Simulation summary

crystal; symmetry; theory; formation enthalpy [eV atom⁻¹]
Ti2Mo5; C2/m; HSE06 hybrid DFT; -0.12